DFT results

Ba₂FeH₆ (Fm-3m) by MS-B86bl → E_form -0.48 eV/atom
Ba₂MgS₂Br₂ (I4/mmm) by r2SCAN (remark: without LO-TO splitting) → highest-frequency Γ mode without LO–TO splitting 363 cm-1